First-principles data

r²SCAN run on Rb2SnBr2Cl4 in #139 (remark: doubtful) finished: directionally averaged hole effective mass (harmonic mean) = 1.258 m0
HSE06@PBE run on ZrO2 in P42/nmc, (100) surface, 5.4 Å film finished: calculated Eg^dir = 4.503 eV; vs experiment: ZrO2 (tetragonal, P42/nmc): smallest direct gap 5.87 eV (film, nanostructure, 5 nm layers in Al2O3 nanolaminate, Al2O3 absorption subtracted, optical transmission and reflection)
PET-OMAD-S (machine-learned potential) run on TaIn3 in #123 (remark: doubtful: the cell and its end members may not have kept one structure) finished: mixing energy relative to Ta and In in the Im-3m structure = 272.0 meV atom⁻¹
BLYP run on NbC in #139, nitrogen dopant on a carbon site, doped at 1 in 16, biaxially strained by +1.6% in the (001) plane (remark: doubtful: it includes the strain energy of another functional's geometry) finished: energy of substitution = -0.87 eV
SevenNet-l3i5+D3(BJ) (machine-learned potential) run on In2AlAs2Sb in #44 finished: average volume per atom = 28.7 Å³ per atom
r²SCAN run on Y3Ag3Pb2Si in P-62m (remark: doubtful: it includes the strain energy of another functional's geometry) finished: mixing energy relative to YAgPb and YAgSi in the P-62m structure = 37.69 meV atom⁻¹
MACE-MPA-0+D3(BJ) (machine-learned potential) run on TiSnS3Se in #156, neutral interstitial oxygen, pure-element reservoirs, 24-atom supercell finished: ΔEf = -1.28 eV
PBE run on WTiO4 in #119 finished: ΔEf = -2.38 eV atom⁻¹